compound, system, theory, remark, result
gaseous SiHF, name: fluorosilylene, binary-encounter-Bethe (BEB) theory on Hartree-Fock orbitals with an ωB97M-V threshold, -, maximum of the total ionization cross section σ_ion(E) for electron collisions 4.53 Å²
gaseous Ni(MeCp)2, name: bis(methylcyclopentadienyl)nickel, binary-encounter-Bethe (BEB) theory on Hartree-Fock orbitals with an ωB97M-V threshold, not checked against measurements; Hartree-Fock's electronic state may differ from DFT's, maximum of the total ionization cross section σ_ion(E) for electron collisions 29.0 Å²; E(σ_max) for electron-impact ionization 77 eV
gaseous IrOCl4, name: tetrachlorooxoiridium, binary-encounter-Bethe (BEB) theory on Hartree-Fock orbitals with an ωB97M-V threshold, not checked against measurements; its ionization threshold is unsure; Hartree-Fock's electronic state may differ from DFT's, maximum of the total ionization cross section σ_ion(E) for electron collisions 17.2 Å²; E(σ_max) for electron-impact ionization 77 eV
gaseous ZnH(OSiMe3), name: hydrido(trimethylsiloxo)zinc, binary-encounter-Bethe (BEB) theory on Hartree-Fock orbitals with an ωB97M-V threshold, not checked against measurements, maximum of the total ionization cross section σ_ion(E) for electron collisions 16.5 Å²; E(σ_max) for electron-impact ionization 76 eV
gaseous MgHCl, name: chlorohydridomagnesium, binary-encounter-Bethe (BEB) theory on Hartree-Fock orbitals with an ωB97M-V threshold, not checked against measurements, maximum of the total ionization cross section σ_ion(E) for electron collisions 6.60 Å²; E(σ_max) for electron-impact ionization 58 eV
gaseous HfCp(OH), name: (cyclopentadienyl)(hydroxo)hafnium, binary-encounter-Bethe (BEB) theory on Hartree-Fock orbitals with an ωB97M-V threshold, not checked against measurements; Hartree-Fock's electronic state may differ from DFT's; spin-contaminated, maximum of the total ionization cross section σ_ion(E) for electron collisions 18.0 Å²; E(σ_max) for electron-impact ionization 69 eV
gaseous GaH2(OH), name: dihydrido(hydroxo)gallium, binary-encounter-Bethe (BEB) theory on Hartree-Fock orbitals with an ωB97M-V threshold, not checked against measurements, maximum of the total ionization cross section σ_ion(E) for electron collisions 5.41 Å²; E(σ_max) for electron-impact ionization 84 eV
gaseous Si(NMe2)2(NEtMe), name: bis(dimethylamido)(ethylmethylamido)silicon, binary-encounter-Bethe (BEB) theory on Hartree-Fock orbitals with an ωB97M-V threshold, not checked against measurements, maximum of the total ionization cross section σ_ion(E) for electron collisions 28.8 Å²; E(σ_max) for electron-impact ionization 75 eV
gaseous Ir(allyl)(CO)3, name: (allyl)tricarbonyliridium, binary-encounter-Bethe (BEB) theory on Hartree-Fock orbitals with an ωB97M-V threshold, not checked against measurements; Hartree-Fock's electronic state may differ from DFT's, maximum of the total ionization cross section σ_ion(E) for electron collisions 19.9 Å²; E(σ_max) for electron-impact ionization 84 eV
gaseous TaF3(OH), name: trifluoro(hydroxo)tantalum, binary-encounter-Bethe (BEB) theory on Hartree-Fock orbitals with an ωB97M-V threshold, not checked against measurements; Hartree-Fock's electronic state may differ from DFT's, maximum of the total ionization cross section σ_ion(E) for electron collisions 8.10 Å²; E(σ_max) for electron-impact ionization 110 eV
gaseous CoMe(CO), name: carbonyl(methyl)cobalt, binary-encounter-Bethe (BEB) theory on Hartree-Fock orbitals with an ωB97M-V threshold, not checked against measurements; Hartree-Fock's electronic state may differ from DFT's, maximum of the total ionization cross section σ_ion(E) for electron collisions 8.46 Å²; E(σ_max) for electron-impact ionization 88 eV
gaseous RuO4, name: ruthenium tetroxide, binary-encounter-Bethe (BEB) theory on Hartree-Fock orbitals with an ωB97M-V threshold, not checked against measurements; its ionization threshold is unsure; Hartree-Fock's electronic state may differ from DFT's, maximum of the total ionization cross section σ_ion(E) for electron collisions 8.55 Å²; E(σ_max) for electron-impact ionization 104 eV
gaseous RhI3, name: rhodium triiodide, binary-encounter-Bethe (BEB) theory on Hartree-Fock orbitals with an ωB97M-V threshold, not checked against measurements; Hartree-Fock's electronic state may differ from DFT's; a ground state's spin is unsure, maximum of the total ionization cross section σ_ion(E) for electron collisions 19.8 Å²; E(σ_max) for electron-impact ionization 59 eV
gaseous GeClI2, name: chlorodiiodogermyl radical, binary-encounter-Bethe (BEB) theory on Hartree-Fock orbitals with an ωB97M-V threshold, not checked against measurements, maximum of the total ionization cross section σ_ion(E) for electron collisions 16.3 Å²; E(σ_max) for electron-impact ionization 58 eV
gaseous Cu(NH2), name: amidocopper, binary-encounter-Bethe (BEB) theory on Hartree-Fock orbitals with an ωB97M-V threshold, not checked against measurements; Hartree-Fock's electronic state may differ from DFT's, maximum of the total ionization cross section σ_ion(E) for electron collisions 6.11 Å²; E(σ_max) for electron-impact ionization 99 eV
gaseous ZnCpMe, name: (cyclopentadienyl)(methyl)zinc, binary-encounter-Bethe (BEB) theory on Hartree-Fock orbitals with an ωB97M-V threshold, not checked against measurements, maximum of the total ionization cross section σ_ion(E) for electron collisions 16.3 Å²; E(σ_max) for electron-impact ionization 76 eV
gaseous HfCl, name: hafnium monochloride, binary-encounter-Bethe (BEB) theory on Hartree-Fock orbitals with an ωB97M-V threshold, not checked against measurements; its ionization threshold is unsure; Hartree-Fock's electronic state may differ from DFT's, maximum of the total ionization cross section σ_ion(E) for electron collisions 8.99 Å²; E(σ_max) for electron-impact ionization 56 eV
gaseous ZrCl3(O2CH), name: trichloro(formato)zirconium, binary-encounter-Bethe (BEB) theory on Hartree-Fock orbitals with an ωB97M-V threshold, not checked against measurements; Hartree-Fock's electronic state may differ from DFT's, maximum of the total ionization cross section σ_ion(E) for electron collisions 16.1 Å²; E(σ_max) for electron-impact ionization 81 eV
gaseous CHF2Cl, name: chlorodifluoromethane, binary-encounter-Bethe (BEB) theory on Hartree-Fock orbitals with an ωB97M-V threshold, -, maximum of the total ionization cross section σ_ion(E) for electron collisions 6.52 Å²
gaseous i-C3F7I, name: heptafluoro-2-iodopropane, binary-encounter-Bethe (BEB) theory on Hartree-Fock orbitals with an ωB97M-V threshold, not checked against measurements, maximum of the total ionization cross section σ_ion(E) for electron collisions 14.4 Å²; E(σ_max) for electron-impact ionization 102 eV
gaseous SiMe2Cl, name: chlorodimethylsilicon, binary-encounter-Bethe (BEB) theory on Hartree-Fock orbitals with an ωB97M-V threshold, not checked against measurements, maximum of the total ionization cross section σ_ion(E) for electron collisions 12.2 Å²; E(σ_max) for electron-impact ionization 68 eV
gaseous InF3(NCMe), name: (acetonitrile)trifluoroindium, binary-encounter-Bethe (BEB) theory on Hartree-Fock orbitals with an ωB97M-V threshold, not checked against measurements; its ionization threshold is unsure, maximum of the total ionization cross section σ_ion(E) for electron collisions 11.8 Å²; E(σ_max) for electron-impact ionization 107 eV
gaseous MoCl3(NEtMe), name: trichloro(ethylmethylamido)molybdenum, binary-encounter-Bethe (BEB) theory on Hartree-Fock orbitals with an ωB97M-V threshold, not checked against measurements; Hartree-Fock's electronic state may differ from DFT's, maximum of the total ionization cross section σ_ion(E) for electron collisions 22.7 Å²; E(σ_max) for electron-impact ionization 76 eV
gaseous PCl2(NEt2), name: dichloro(diethylamino)phosphine, binary-encounter-Bethe (BEB) theory on Hartree-Fock orbitals with an ωB97M-V threshold, not checked against measurements, maximum of the total ionization cross section σ_ion(E) for electron collisions 21.5 Å²; E(σ_max) for electron-impact ionization 74 eV
gaseous TaHF3, name: trifluorohydridotantalum, binary-encounter-Bethe (BEB) theory on Hartree-Fock orbitals with an ωB97M-V threshold, not checked against measurements; Hartree-Fock's electronic state may differ from DFT's, maximum of the total ionization cross section σ_ion(E) for electron collisions 6.98 Å²; E(σ_max) for electron-impact ionization 106 eV
gaseous Al(NH2)3, name: triamidoaluminium, binary-encounter-Bethe (BEB) theory on Hartree-Fock orbitals with an ωB97M-V threshold, not checked against measurements, maximum of the total ionization cross section σ_ion(E) for electron collisions 10.8 Å²; E(σ_max) for electron-impact ionization 74 eV
gaseous BH(OEt), name: ethoxohydridoboron, binary-encounter-Bethe (BEB) theory on Hartree-Fock orbitals with an ωB97M-V threshold, not checked against measurements, maximum of the total ionization cross section σ_ion(E) for electron collisions 8.86 Å²; E(σ_max) for electron-impact ionization 78 eV
gaseous Ni(CO)2(SMe2), name: dicarbonyl(dimethyl sulfide)nickel, binary-encounter-Bethe (BEB) theory on Hartree-Fock orbitals with an ωB97M-V threshold, not checked against measurements; its ionization threshold is unsure; Hartree-Fock's electronic state may differ from DFT's, maximum of the total ionization cross section σ_ion(E) for electron collisions 16.7 Å²; E(σ_max) for electron-impact ionization 94 eV
gaseous SiMe2F2, name: difluorodimethylsilane, binary-encounter-Bethe (BEB) theory on Hartree-Fock orbitals with an ωB97M-V threshold, not checked against measurements, maximum of the total ionization cross section σ_ion(E) for electron collisions 9.64 Å²; E(σ_max) for electron-impact ionization 88 eV
gaseous O2CH, name: the neutral radical of the formato ligand, binary-encounter-Bethe (BEB) theory on Hartree-Fock orbitals with an ωB97M-V threshold, its ionization threshold is unsure, maximum of the total ionization cross section σ_ion(E) for electron collisions 4.33 Å²
gaseous SiHBrI, name: bromoiodosilyl radical, binary-encounter-Bethe (BEB) theory on Hartree-Fock orbitals with an ωB97M-V threshold, not checked against measurements, maximum of the total ionization cross section σ_ion(E) for electron collisions 12.7 Å²; E(σ_max) for electron-impact ionization 57 eV
gaseous HfI4, name: hafnium tetraiodide, binary-encounter-Bethe (BEB) theory on Hartree-Fock orbitals with an ωB97M-V threshold, not checked against measurements; Hartree-Fock's electronic state may differ from DFT's, maximum of the total ionization cross section σ_ion(E) for electron collisions 24.2 Å²; E(σ_max) for electron-impact ionization 55 eV